Calculated properties

| Compound | Space group | Case | Functional | Remark | Result |
|---|---|---|---|---|---|
| non-crystalline In-Ga oxide of metal composition In:Ga = 3:1 | - | O atom (bonded to 3 In and 1 Ga; 3.51 Å from the defect) at an O vacancy holding one H (charge +1; as H on metal; the missing O was bonded to 3 In; nearest metals In at 2.2 Å, In at 2.5 Å, In at 2.6 Å, In at 2.8 Å and Ga at 3.0 Å) | HSE06 on r2SCAN geometries | such values missed their lab check; a learned potential made the glass | quadrupole coupling C_Q of ¹⁷O 2.18 MHz |
| the reaction SiHCl3* → SiHCl2* + Cl* on Si-terminated IrSi(011) (axes b < a < c) precovered with 5.1 F per nm² | - | 1.57 nm² cell | optB88-vdW//rev-vdW-DF2 | the same calculation in rev-vdW-DF2 missed its lab check on clean surfaces' barriers; the saddle has no imaginary mode on a rigid slab; the saddle is mainly another motion than the bond's breaking | activation barrier from the adsorbed reactant 1.05 eV; reverse activation barrier from the separately adsorbed products 1.58 eV; energy of the transition state relative to the gas-phase reactant 0.45 eV |
| AlGa₃P₄ | No. 215 | manganese interstitial defect (Mnᵢ), atomically ordered alloy | HSE06 | a lower state may be missing; this method missed its lab check on levels | zero phonon line (hole capture at charge +1) 1.32 eV; relaxation energy (hole capture at charge +1) 0.15 eV; mean phonon energy (hole capture at charge +1) 33 meV; lower bound on the Huang Rhys factor (hole capture at charge +1) 4.4; classical barrier to nonradiative capture (hole capture at charge +1) 2.37 eV; emission peak if radiative (hole capture at charge +1) 1.18 eV |
| amorphous InGaZnO_x (In/Ga/Zn molar ratio 1/1/4) | - | Ga atom (bonded to 4 O; 3.86 Å from the defect) at an O vacancy (charge 0; the missing O was bonded to 4 Zn; nearest metals Zn at 1.6 Å, Zn at 1.9 Å, Zn at 1.9 Å, Zn at 3.0 Å and In at 3.6 Å) | r2SCAN | not checked against measurements; a learned potential made the glass; with the core hole its sign may differ | initial-state Ga 1s binding-energy shift (relative to its element's mean in the defect-free film) -0.29 eV; initial-state Ga 1s binding-energy shift (relative to the same atom without the defect) 0.06 eV |
| sapphire (aluminium oxide) | - | nickel interstitial defect (Niᵢ), charge +1, spin 1/2, about Ci symmetry, nucleus: Al with 6 O at 1.83 to 2.03 Å, 2.81 Å from the atom with the most spin, mean of 2 alike | HSE06 | - | quadrupole coupling eQVzz/h of ²⁷Al 2.01 MHz; field-gradient asymmetry η 0.75; net spin on the atom (in its Voronoi cell) -0.001 electrons |
| α-cristobalite SiO₂(101) in reconstructed form, with surface NH₂, after F substitution of 0.6 NH₂ per nm² | - | 1.63 nm^2 surface supercell | r2SCAN+rVV10 | the surface is metastable, as it has a lower form | number of broken back bonds in the cell 0 |
| reaction Co(tmeda)(C2H4)Cl* → Co(tmeda)Cl* + C2H4* on Co(0001) | - | tmeda: tetramethylethylenediamine | rev-vdW-DF2 | this method puts whole depositions too far uphill; a bond is so stretched that an adsorbate may be little more than its pieces; a pose with a barely broken bond is lower | reaction energy (each species adsorbed separately) -0.58 eV |
| HfO₂(1̄11) (monoclinic, hydroxylated, 2.3 terminal OH + 2.3 bridging OH + 2.3 H₂O per nm²) | - | Cl atom (bonded to Hf; one of 2 alike) of intact adsorbed HfCl4, θ = 0.76 nm⁻² | r2SCAN ΔSCF on r2SCAN+rVV10 geometries | not checked against measurements; a bond of the surface opens | core-level Cl 2p3/2 binding-energy shift (relative to Cl bonded to Hf in gaseous HfCl4) -2.93 eV; initial-state part of the Cl 2p3/2 shift (relative to Cl bonded to Hf in gaseous HfCl4) -1.90 eV; final-state (screening) part of the Cl 2p3/2 shift (relative to Cl bonded to Hf in gaseous HfCl4) -1.03 eV |
| HfZrO4 | Pc | La on Hf's site next to Si on Hf's site, polar orthorhombic phase, Hf and Zr in alternate (001) planes, charge 0, spin 1/2, about C1 symmetry | HSE06 | a lower, rearranged state exists | net spin on all the Hf atoms -0.01 electrons; net spin on all the La atoms 0.01 electrons; net spin on all the O atoms 1.02 electrons; net spin on all the Si atoms 0.00 electrons; net spin on all the Zr atoms -0.01 electrons |
| Ge(100)-(2×1), with one SH and one H on each dimer, and every SH on the same side of the row | - | etch step (*Ge)2(*GeH)Ge(SH) + HF(g) → (*Ge)(*GeH)GeF(SH) + *GeH (HF breaking the Ge-Ge back bond), at a site where one Ge atom starts bonded to S at 2.26, Ge at 2.45, Ge at 2.46, Ge at 2.50 Å, 1.28 nm² cell | rev-vdW-DF2//r2SCAN+rVV10 | not checked against measurements | adsorption energy before reaction (negative if bound) -0.45 eV; reaction energy (from the separated reactants to the product) 0.43 eV; reaction energy (from the separated reactants to the product, at the best site found) 0.23 eV |
| hexagonal gallium(III) nitride | - | manganese atom occupying a gallium lattice site adjacent to a gallium-site vacancy (Mn_Ga–V_Ga), charge +2, spin 5/2, about Cs symmetry, nucleus: Ga with 4 N at 1.93 to 1.94 Å, 4.53 Å from the atom with the most spin, mean of 2 alike | DD-PBE0 on HSE06 geometries | a state with opposed spins is lower; the ground state is unsure; the isotropic part lacks core polarization | isotropic ⁶⁹Ga hyperfine coupling a -20.6 MHz; axial ⁶⁹Ga hyperfine coupling b (A∥ = a + 2b) -0.22 MHz |
| diamond cubic silicon | No. 227 | substitutional bismuth adjacent to substitutional selenium (Bi_Si–Se_Si), charge 0, spin 1/2, about C3v symmetry, nucleus: Si with 3 Si at 2.33 to 2.34 Å and 1 Se at 2.44 Å, with the most spin, mean of 3 alike | PBEsol on HSE06 geometries | probably depends on the cell's size | net spin on the atom (in its Voronoi cell) 0.081 electrons |
| bare TiN(100) | - | Cl atom (bonded to Mo) of intact adsorbed MoOCl4, coverage 0.86 per nm² | RPBE ΔSCF on r2SCAN+rVV10 geometries | its lab check passed, but had no case like this; partly dissociated, with a bond stretched by over 18%; may be in another magnetic state; a charge-transfer final state, so the main line may lie higher | core-level Cl 2p3/2 binding energy (from the Fermi level, calibrated to one measured line) 197.25 eV |
| non-crystalline Ga-Zn oxide of metal composition Ga:Zn = 1:2 | - | Zn atom (neighbours O at 1.93, 2.00 and 2.01 Å; H at 1.59 Å; nearest metal Zn at 2.74 Å; 1.59 Å from the defect) at an O vacancy holding one H (charge -1; as H on metal; the missing O was bonded to 1 Ga and 3 Zn; nearest metals Ga at 1.7 Å, Zn at 1.9 Å, Zn at 2.1 Å, Zn at 2.3 Å and Ga at 3.5 Å) | HSE06 ΔSCF on r2SCAN geometries | not checked against measurements; a learned potential made the glass; metals trap two of the electrons, and in HSE06 such forms are almost never as stable as charge +1; without the cell's charged background, about 0.2 eV higher per unit of positive charge | core-level Zn 2p binding-energy shift (relative to its element's mean in the defect-free film) -0.14 eV |
| amorphous SnO₂ network | - | one H2O molecule | transition-state theory on rev-vdW-DF2 on r2SCAN+rVV10 geometries | not checked against measurements; a learned potential made the glass; may hold only below about 10^3 Pa; for the intact gas, which may also react with the glass; may be too low, as a cell with no path isn't counted; uncertain by an order of magnitude or more; a real film may be far more permeable; in some cells the barrier is only a lower bound for its path | log10 of the permeability in mol/(m s Pa) (dilute gas, 25 °C, median from one cell) -59.9 |
| 4H-silicon carbide | - | sulfur atom occupying a carbon lattice site adjacent to a silicon-site vacancy (S_C–V_Si), 4H polytype, charge 0, spin 1, on the hexagonal site of C and the hexagonal site of Si, about Cs symmetry, nucleus: Si with 4 C at 1.83 to 1.91 Å, 1.83 Å from the atom with the most spin, mean of 2 alike, the lower in isotropic coupling's size of 2 such | HSE06 | - | net spin on the atom (in its Voronoi cell) 0.009 electrons; net s spin on the atom (in its PAW sphere) -0.003 electrons; net p spin on the atom (in its PAW sphere) -0.005 electrons; net d spin on the atom (in its PAW sphere) 0.009 electrons |
| α-MoO3 | Pnma | B on Mo's site | HSE06 | the host's gap is unsure | transition level above valence band (+2/+1) 0.62 eV; transition level below conduction band (+2/+1) 2.90 eV; transition level above valence band (+1/0) 2.28 eV; transition level below conduction band (+1/0) 1.24 eV; transition level above valence band (0/-1) 2.78 eV; transition level below conduction band (0/-1) 0.74 eV |
| SiO₂/4H-SiC(112̄0) system with nitrogen incorporation | - | Si atom (bonded to 1 H at 1.74 Å and 4 C at 1.89 to 1.97 Å; bonded to the added H; 3.7 Å into the 4H-SiC from the interface) at interstitial H (charge -1; 3.7 Å into the 4H-SiC from the interface) in a stack | r2SCAN ΔSCF on HSE06 geometries | atoms' shifts narrowly missed their lab check; one small model of the interface; the frozen core made Si's shifts 12% too large in test molecules | core-level Si 2p binding-energy shift (relative to the mean line inside the 4H-SiC without the defect) -0.49 eV |
| amorphous InGaZnO_x (In/Ga/Zn molar ratio 3/2/1) | - | O atom (bonded to 3 In and 1 Ga; 2.99 Å from the defect) at interstitial H (charge -1; as H on metal; nearest metals In at 1.8 Å, In at 1.9 Å, Ga at 2.9 Å, Ga at 3.0 Å and Ga at 3.1 Å) | r2SCAN | such values missed their lab check; a learned potential made the glass; usually not the lowest form at this charge; includes a lasting rearrangement of the glass | quadrupole coupling C_Q of ¹⁷O -1.99 MHz; field-gradient asymmetry η 0.57 |
| Ti(OiPr)4 adsorbed on Si0.5Ge0.5(100)-(2×1), with one Cl on each dimer atom | - | molecularly adsorbed at 0.41 per nm² | r2SCAN+rVV10 | one random arrangement of the alloy; at best metastable, as a reacted form is lower in r2SCAN+rVV10 | shortest nonbonded distance from adsorbate Ti to surface Cl 3.84 Å; largest change in Ti-O bond length on adsorption -0.013 Å |
| non-crystalline In-Zn oxide of metal composition In:Zn = 1:5 | - | O atom (bonded to 4 Zn at 1.98 to 2.15 Å), sample 3, generated by quenching, no defect introduced | LAK on r2SCAN geometries | such values missed their lab check; a learned potential made the glass | quadrupole coupling C_Q of ¹⁷O -2.17 MHz |
| Al₃Pt₂ | No. 164 | - | RPBE on rescaled r2SCAN geometries | not checked against measurements | bulk ballistic conductance per area at 300 K (along [1-210]) 0.474 ×10¹⁵ S/m² |
| germanium monotelluride | No. 160 | polar rhombohedral structure, in biaxial tension in (0001), equal strains in the plane, free along its normal | r2SCAN | past the first instability in r2SCAN | volume change (at 15% biaxial strain) 6.7 %; volume change (at 16% biaxial strain) 6.9 % |
| wurtzite AlN | P63mc | Re on Al's site, net spin 1 μB at charge +1 and 0 μB at charge 0 | HSE06 | from an extrapolated curve; such barriers missed their lab check, and real ones can be far lower | classical capture barrier from the configuration-coordinate curves (hole capture at charge 0) 2.17 eV |
| rhombohedral BaTiO3 | R3m | Fe on Ti's site | HSE06 | this method missed its lab check on levels | zero phonon line (hole capture at charge -2) 2.80 eV; relaxation energy (hole capture at charge -2) 0.98 eV; mean phonon energy (hole capture at charge -2) 78 meV; lower bound on the Huang Rhys factor (hole capture at charge -2) 12.6; classical barrier to nonradiative capture (hole capture at charge -2) 0.85 eV; emission peak if radiative (hole capture at charge -2) 1.82 eV |
| hydroxylated monoclinic ZrO2(-111), with 4.5 bridging OH per nm² | - | reaction O-Zr(C5H5)(NMe2)2* + O3 → O-Zr(C5H5)(NMe2)(NMeCH2-OOOH)* (oxidant's insertion; following O-H* + ZrCp(NMe2)3 → O-Zr(C5H5)(NMe2)2* + HNMe2; the grafted Zr is bonded to two O of the surface), 1.33 nm² cell | r2SCAN+rVV10 | not checked against measurements; an electron probably moves on adsorption; the surface has already gained unpaired spins | adsorption energy before reaction (negative if bound) -1.43 eV |
| non-crystalline In-Ga oxide of metal composition In:Ga = 1:2 | - | In atom (bonded to 6 O at 2.05 to 2.40 Å), sample 8, generated by quenching, no defect introduced | LAK on r2SCAN geometries | such values missed their lab check, which had only other elements; a learned potential made the glass | quadrupole coupling C_Q of ¹¹⁵In -294 MHz |
| cobalt disilicide | - | open [112̄] step on the (111) surface, fluorite-type, stepped (597) surface, no reconstruction, full Si-Co-Si terrace termination, terrace width = 13.2 Å, step height = 1 layer, minimum-energy edge (PBEsol, mid-range μ), CN_min = 5 (Si), Si excess = 1 per period vs bulk + terraces, values for Co with CN = 6 (r_cut = 2.76 Å) | PBEsol | - | outward displacement from the bulk site (normal to the vicinal surface) -0.07 Å; mean change in its bond lengths from the bulk -1.6 %; centre of its occupied d states (relative to the Fermi level) -2.08 eV |
| one extra Ir atom in a BPSG network with three B and two P to every 14 Si | - | energetically preferred site of each cell, arithmetic mean over cells | r2SCAN+rVV10 on r2SCAN geometries | not checked against measurements; the glass is a bond-switching model | transition level above valence band (+2/+1) 1.08 eV; transition level above valence band (+1/0) 1.87 eV; transition level above valence band (0/-1) 3.83 eV |
| reaction N2H4* → 2 NH2* on Ir(211) precovered with 1.6 hfac per nm² | - | 1.82 nm² cell, hfac: hexafluoroacetylacetonate | harmonic transition-state theory on RPBE//rev-vdW-DF2 | - | log10 of the forward rate constant in s⁻¹ (200 °C) 11.3; log10 of the forward rate constant in s⁻¹ (300 °C) 11.7; log10 of the forward rate constant in s⁻¹ (400 °C) 12.0; log10 of the backward rate constant in s⁻¹ (300 °C, per site at unit coverages) -5.3 |
| the reaction CHC* → CH* + C* on Ru/Si-terminated CsCl-type RuSi(110) precovered with 14.4 Si per nm² | - | 0.97 nm² cell | optB88-vdW//rev-vdW-DF2 | not checked against measurements; an adsorbed state may be short-lived; the surface itself rearranges | reaction energy (each species adsorbed separately) -1.27 eV |
| a single Ag adatom at a B step (with a triangular microfacet) of Pd(111) | - | - | PBEsol | the same calculation in r2SCAN+rVV10 missed its lab check on barriers; the program warned about an electronic state | hopping barrier on the upper terrace 0.085 eV; hopping barrier along the step's foot 0.380 eV; barrier for descending the step by a hop, from its upper edge 0.538 eV; Ehrlich-Schwoebel barrier by a hop (descent saddle less terrace saddle) 0.491 eV; barrier for descending the step by exchange, from its upper edge 0.485 eV; Ehrlich-Schwoebel barrier by exchange (descent saddle less terrace saddle) 0.439 eV |